Computed values

RPBE on r²SCAN geometries predicts that dissolved Au in ZrC (space group Fm-3m, no. 225) (rich limits from the elemental reference phases or the onset of spontaneous vacancy formation, neglecting secondary compound phases) (remark: the same calculation in r2SCAN missed its lab check) has a Q (V_C mechanism, equilibrium, Zr-rich, from the most stable site) of 3.11 eV and an equilibrium activation energy Q for diffusion via C vacancies in the C-rich limit, measured from its lowest-energy site of 3.99 eV.
DFT (r2SCAN) gives dissolved Be in TaC (space group Fm-3m, no. 225) (rich limits from the elemental reference phases or the onset of spontaneous vacancy formation, neglecting secondary compound phases) (remark: this method missed its lab check) a Q (V_C mechanism, equilibrium, Ta-rich, from the most stable site) of 2.76 eV and an equilibrium activation energy Q for diffusion via C vacancies in the C-rich limit, measured from its lowest-energy site of 4.14 eV.